## Sc2GeTe (R-3m)
r2SCAN results
energy of formation: -1.18 eV per atom

## HfFe6Ga6 (Immm)
r2SCAN results
bulk modulus: 137 GPa